First-principles data

Tl2ZrBr6 [R-3, No. 148], 2D form, 3L | mTASK | calculated band gap E_g: 3.87 eV